{"formula": "hauerite (MnS2)", "sg": "Pa-3", "xc": "rev-vdW-DF2", "spin contribution to the Mn magnetic moment [μ_B]": 1.05, "observed": "ordered moment = 5 μB (for Mn, 4.2 K)"}
{"formula": "orthorhombic CsTmCdTe3", "sg": "Cmcm", "xc": "r2SCANh", "formation energy from the elements [eV/atom]": -1.33}
{"formula": "hexagonal close-packed yttrium", "xc": "PBEsol", "incompressibility [GPa]": 42, "observed": "bulk modulus = 41 GPa (293 K, adiabatic)"}
{"formula": "cubic barium boride", "sg": "Pm-3m", "xc": "RPBE", "second-order elastic constant C33 [GPa]": 368, "second-order elastic constant C44 [GPa]": 100, "second-order elastic constant C66 [GPa]": 100}